{"compound": "trigonal Co2AlSi2", "space_group": "P-3m1", "system": "Ru_Al, 1 out of 6", "method": "DFT-PBEsol", "density of states within about 0.4 eV of the Fermi energy [states/eV per atom]": 0.461, "spin polarization near the Fermi level [%]": -9.41, "total magnetic moment per cell [μB]": 2.624, "largest single-site spin moment (m_max) [μB]": 1.094}
{"compound": "tetragonal Ti8CN3", "space_group": "P-4m2", "method": "DFT-PBEsol", "density of states within about 0.4 eV of the Fermi energy [states/eV per atom]": 0.527}
{"compound": "monoclinic Ta5TiC5Si", "space_group": "Cm", "method": "DFT (r2SCAN)", "density of states within about 0.4 eV of the Fermi energy [states/eV per atom]": 0.318}
{"compound": "monoclinic HfCr2Al5", "space_group": "C2/m", "system": "Y_Hf, 1 out of 4", "method": "DFT (r2SCAN)", "density of states within about 0.4 eV of the Fermi energy [states/eV per atom]": 0.387, "spin polarization near the Fermi level [%]": -10.77, "total magnetic moment per cell [μB]": 26.09, "largest single-site spin moment (m_max) [μB]": 3.280}
{"compound": "hexagonal Hf3Rh2Al3", "space_group": "P-62m", "system": "In_Al, 1 out of 9", "method": "hybrid DFT (HSE06)", "density of states within about 0.4 eV of the Fermi energy [states/eV per atom]": 0.370}
{"compound": "HfWSi2C4", "space_group": "P3m1", "system": "N substituting for C (next to 4 Si), 1 in 16", "method": "r2SCAN+D3(BJ)-ATM", "density of states within about 0.4 eV of the Fermi energy [states/eV per atom]": 0.346}
{"compound": "orthorhombic Hf3MnN", "space_group": "Cmcm", "system": "V_Mn (q = 0), cell size N_atoms = 30", "method": "r2SCAN+rVV10", "density of states within about 0.4 eV of the Fermi energy [states/eV per atom]": 0.749}
{"compound": "tetragonal ordered Mg3In0.75Ga0.25", "space_group": "P4/mmm", "system": "Au_Mg (site 4 of 5), 1 out of 48", "method": "MS-B86bl", "density of states within about 0.4 eV of the Fermi energy [states/eV per atom]": 0.373}
{"compound": "monoclinic ZrTe3", "space_group": "P2_1/m", "system": "Br_Te (site 3 of 3), 1 out of 24", "method": "DFT (r2SCAN)", "remark": "doubtful", "density of states within about 0.4 eV of the Fermi energy [states/eV per atom]": 0.242}
{"compound": "hexagonal ScPtSn", "space_group": "P-62m", "method": "TM", "density of states within about 0.4 eV of the Fermi energy [states/eV per atom]": 0.347}
{"compound": "hexagonal MgSn5", "space_group": "P-62m", "method": "DFT-PBEsol", "remark": "doubtful", "density of states within about 0.4 eV of the Fermi energy [states/eV per atom]": 0.501}
{"compound": "rhombohedral Ba4Ag2Ga", "space_group": "R-3m", "system": "V_Ag (q = 0), cell size N_atoms = 28", "method": "DFT-PBEsol", "density of states within about 0.4 eV of the Fermi energy [states/eV per atom]": 0.851}
{"compound": "orthorhombic Ag5In2Sn", "space_group": "Pmmm", "method": "DFT-PBEsol", "density of states within about 0.4 eV of the Fermi energy [states/eV per atom]": 0.332}
{"compound": "MoNiB2", "space_group": "Pnma", "method": "DFT (r2SCAN)", "density of states within about 0.4 eV of the Fermi energy [states/eV per atom]": 0.267}
{"compound": "tetragonal FePdAl2", "space_group": "P4/mmm", "method": "AM05", "density of states within about 0.4 eV of the Fermi energy [states/eV per atom]": 0.435}
{"compound": "hexagonal BaPt4In6", "space_group": "P-6m2", "system": "V_In (q = 0) (12-fold site), cell size N_atoms = 33", "method": "optB88-vdW", "density of states within about 0.4 eV of the Fermi energy [states/eV per atom]": 0.403}
{"compound": "orthorhombic Ti2NbSi6", "space_group": "C222", "method": "DFT-PBEsol", "density of states within about 0.4 eV of the Fermi energy [states/eV per atom]": 0.330}
{"compound": "Ni7Zn", "space_group": "Fm-3m", "system": "neutral Ni vacancy (next to 10 Ni and 2 Zn), 32-atom cell", "method": "DFT-PBEsol", "density of states within about 0.4 eV of the Fermi energy [states/eV per atom]": 1.315, "spin polarization near the Fermi level [%]": -46.11, "total magnetic moment per cell [μB]": 12.96, "largest single-site spin moment (m_max) [μB]": 0.595}
{"compound": "Nb3V8Mo", "space_group": "P3m1", "system": "Ta substituting for Nb (next to 4 Nb and 12 V), 1 in 9", "method": "HSE12s", "density of states within about 0.4 eV of the Fermi energy [states/eV per atom]": 0.593}
{"compound": "rhombohedral HfTaC2", "space_group": "R-3m", "system": "Nb_Ta, 1 out of 7", "method": "revTPSS", "density of states within about 0.4 eV of the Fermi energy [states/eV per atom]": 0.275}
{"compound": "trigonal TaSn3SSe7", "space_group": "P3m1", "method": "rVV10", "density of states within about 0.4 eV of the Fermi energy [states/eV per atom]": 0.252}
{"compound": "monoclinic Au4In2Sb", "space_group": "P2_1/m", "system": "In_Sb (q = 0), cell size N_atoms = 28", "method": "hybrid DFT (HSE06)", "density of states within about 0.4 eV of the Fermi energy [states/eV per atom]": 0.337}
{"compound": "CoPdGe4", "space_group": "R-3m", "method": "DFT (r2SCAN)", "density of states within about 0.4 eV of the Fermi energy [states/eV per atom]": 0.347}
{"compound": "Co2Pt", "space_group": "Pnma", "system": "neutral Pt vacancy, 24-atom cell", "method": "DFT-PBEsol", "density of states within about 0.4 eV of the Fermi energy [states/eV per atom]": 1.128, "spin polarization near the Fermi level [%]": -57.92, "total magnetic moment per cell [μB]": 30.99, "largest single-site spin moment (m_max) [μB]": 1.853}
{"compound": "tetragonal MgLu2Ge2", "space_group": "P4/mbm", "method": "DFT (r2SCAN)", "density of states within about 0.4 eV of the Fermi energy [states/eV per atom]": 0.249}
{"compound": "rhombohedral CrZrCN", "space_group": "R3m", "system": "H_i (q = 0), cell size N_atoms = 28", "method": "DFT (r2SCAN)", "remark": "not the ground state", "density of states within about 0.4 eV of the Fermi energy [states/eV per atom]": 0.203, "spin polarization near the Fermi level [%]": 36.68, "total magnetic moment per cell [μB]": 19.27, "largest single-site spin moment (m_max) [μB]": 2.543}
{"compound": "MoSi2-type Cr2Al", "method": "DFT (LDA)", "density of states within about 0.4 eV of the Fermi energy [states/eV per atom]": 0.797}
{"compound": "orthorhombic Ca2Ag5Zn5", "space_group": "Pmmm", "method": "hybrid DFT (HSE06)", "density of states within about 0.4 eV of the Fermi energy [states/eV per atom]": 0.374}
{"compound": "rhombohedral Ti3Nb2Al2", "space_group": "R-3m", "system": "V_Nb (q = 0), cell size N_atoms = 28", "method": "DFT (r2SCAN)", "density of states within about 0.4 eV of the Fermi energy [states/eV per atom]": 0.951}
{"compound": "tetragonal Ba2Zn7Al", "space_group": "P-4m2", "system": "Au_Zn (site 4 of 5), x_Au = 14.3%", "method": "DFT (LDA)", "density of states within about 0.4 eV of the Fermi energy [states/eV per atom]": 0.600}
{"compound": "orthorhombic TaFeAs", "space_group": "Pnma", "system": "substitutional vanadium impurity at the Ta site, 1 out of 8", "method": "r2SCAN+SOC", "density of states within about 0.4 eV of the Fermi energy [states/eV per atom]": 0.530}
{"compound": "tetragonal ordered Sc4FeIn1.5Ga1.5", "space_group": "I4/mmm", "method": "DFT-PBEsol", "density of states within about 0.4 eV of the Fermi energy [states/eV per atom]": 0.591, "highest Γ-point phonon frequency of the simulation cell [1/cm]": 304.7, "ΔE_mix vs. P4/mmm Sc4FeGa3 and P4/mmm Sc4FeIn3 [meV per atom]": 26.98}